Computed values

Within r²SCAN+SOC, the (100) surface of MoPd2 in Cmcm (8.2 Å film) (remark: doubtful: it includes the strain energy of another functional's geometry) is found to have a γ_surf of 2.36 J/m2.